Calculated properties

When Cr1 Hf2 S4 [C2/m] is calculated with r2SCAN, the heat of formation is -1.52 eV per atom.
We ran r2SCAN on BaSi [Cmcm] and found that its absorption cross section per unit volume of a small sphere in water from 400 to 700 nm is 12 μm²/μm³ and its absorption cross section per unit volume of a small sphere in water from 700 to 1350 nm is 4.8 μm²/μm³.
When Au1 In4 Zr5 [P4/mmm] is calculated with r2SCAN, the bare conduction-electron plasma energy Ep is 4.11 eV, the lowest of the three principal unscreened plasma energies is 2.78 eV, the energy of the lowest-lying plasmon is 14.20 eV, the solar absorptance at zero transmittance is 45 %, the T_vis of a 10 nm film is 29 % and the width of the hyperbolic frequency range is 0.00 eV.
We ran r2SCAN+rVV10 shifted to the HSE06 gap on Fe1 Rb2 Te2 [Ibam] and found that its n∞ is 2.21, its optical permittivity ε_opt is 4.87, its 589 nm refractive index is 2.69, its long-wavelength birefringence is 0.393, its double refraction for 589 nm light is 1.307 and its direct absorption edge (α = 1 μm⁻¹) is 2.27 eV.
We ran r2SCAN on As1 Sc3 [Pnma] and found that its real part of the relative permittivity at 633 nm is -0.01 and its imaginary part of the dielectric constant at a wavelength of 633 nm is 15.
When Li6FeBr6Cl2 [I4/mmm] is calculated with r2SCAN+U shifted to the HSE06 gap, the n∞ is 1.82, the optical permittivity ε_opt is 3.31, the 589 nm refractive index is 1.85, the Abbe number Vd is 36, the direct absorption edge (α = 1 μm⁻¹) is 4.13 eV and the calculated excess of the optical onset over the energy gap is 0.28 eV.
We ran r2SCAN+rVV10 on Ba1 Ce2 P4 Zn1 [Cmcm] and found that its electron effective mass is 3.20 m_0.
When Al4 Ca2 Pt3 Rh1 [P-4m2] is calculated with r2SCAN, the bare conduction-electron plasma energy Ep is 4.36 eV, the lowest of the three principal unscreened plasma energies is 3.84 eV, the energy of the lowest-lying plasmon is 14.91 eV, the −ε′/ε″ (633 nm) is 0.63, the solar absorptance at zero transmittance is 34 % and the T_vis of a 10 nm film is 30 %.